tetragonal RuIrNi$_2$Cu$_8$ in I4/mmm by PBEsol+DMFT => largest paramagnetic-state d-shell local moment at long times 0.376 Bohr magnetons, largest instantaneous d-shell magnetic moment 1.560 Bohr magnetons, mass enhancement m*/m 1.335
tetragonal RhCo$_3$Ni$_2$Ga$_6$ in I4/mmm, ε$_{biax}$ = +1.5% in the (110) plane by PBEsol+DMFT => largest paramagnetic-state d-shell local moment at long times 0.373 Bohr magnetons, largest instantaneous d-shell magnetic moment 1.418 Bohr magnetons, mass enhancement m*/m 1.517